DFT results

According to r2SCAN+rVV10, Cmcm LaRh(010) on I4/mmm Ca2ZnN2(001) has a shortest nearest-neighbor distance across the interface of 2.08 Å and an interface dipole barrier of 1.61 eV.
At the r2SCAN+rVV10 level, P4$_2$/nmc HfO$_2$(001) (distorted by relaxation)/Fm$\bar{3}$m NbN(100) (remark: an idealized interface; this method failed its lab check) shows a clamped-ion interfacial 1/C of 1.1 m²/F and a ΔEOT (frozen ions) of 0.4 Å.
According to r2SCAN with hybrid band edges, 3C-SiC with an a-GaYO$_3$ overlayer (remark: a learned potential made the glass; this method failed its lab check) has a conduction band discontinuity ΔE$_c$ (positive if higher in the insulator) of 1.646 eV and a valence band discontinuity ΔE$_v$ (positive if higher in the semiconductor) of 1.557 eV.
According to r2SCAN+rVV10 with HSE06 band edges, a W(110) coating on tetragonal zirconia-structured ZrO$_2$(101) has an electron Schottky barrier of 1.67 eV.
At the r2SCAN+rVV10 with HSE06 band edges level, the F$\bar{4}$3m CdSe(110)/Fd$\bar{3}$m Ca$_2$Ta$_2$O$_7$(110) heterointerface shows a valence band discontinuity ΔE$_v$ (positive if higher in the film) of 0.26 eV and a conduction band discontinuity ΔE$_c$ (positive if higher in the film) of -2.07 eV.
According to r2SCAN+rVV10, Fd$\bar{3}$m LaPt$_2$(100)/Pbca PdS$_2$(001) has a shortest nearest-neighbor distance across the interface of 2.35 Å and an interface dipole barrier of -2.11 eV.
According to r2SCAN+rVV10, Pm-3m HoHg(110) on R-3m CdCN2(01-12) (remark: this method failed a lab check: work of separation) has an interface separation energy of 1.93 J m-2.
According to r2SCAN+rVV10, P6$_3$/mmc PtSn(10$\bar{1}$0)/Fm$\bar{3}$m CaF$_2$(111) (remark: this method failed a lab check: work of separation) has an interface separation energy of 0.28 J m-2.
At the r2SCAN+rVV10 level, a W(110) coating on Sc-terminated ScB$_2$(0001) shows a work of interfacial separation per unit area of 4.06 J m-2, a W$_{ad}$ (capped at 2γ_metal) of 4.06 J m-2, a θ$_c$ of 88 deg and a separation between the metal and substrate slabs of 2.53 Å.
At the r2SCAN+rVV10 level, C2/m Sb2AsS2(20-1) on P42/nmc ZrO2(001) shows an interface separation energy of 0.36 J m-2, a shortest nearest-neighbor distance across the interface of 2.84 Å and an interface dipole barrier of -0.04 eV.
According to r2SCAN, ScSi on top of Si(100), with Zn segregated at the interface has an energy per unit interface area of 1.00 J m-2.
At the r2SCAN+rVV10 level, I4/mmm TaNi2(110) on Fm-3m Co2MnSi(111) shows an interface separation energy of 4.19 J m-2, a shortest nearest-neighbor distance across the interface of 2.31 Å and a work function difference (film minus the substrate) of -0.36 eV.